| crystal | symmetry | system | theory | remark | result |
|---|---|---|---|---|---|
| Cs<sub>3</sub>RbPd<sub>2</sub>H<sub>8</sub> | P-4 | - | SCAN | doubtful | directional harmonic mean hole mass ⟨1/m<sub>h</sub>*⟩⁻¹ 8.615 m0 |
| MgCdSe<sub>2</sub> | P3m1 | neutral Se-site vacancy (site 6 of 6), 48 atoms per supercell, pure elements as reference | r2SCAN | - | defect formation energy 4.6 eV |